Computed values

DFT (PBEsol) predicts that Si at the Σ13 (431)[-111] symmetric tilt grain boundary in bcc W (0.98 solute atoms per nm²) (remark: the same calculation in r2SCAN missed its lab check) has a segregation energy at the most stable site, relative to the most stable site in bulk W (negative = bound) of -1.08 eV.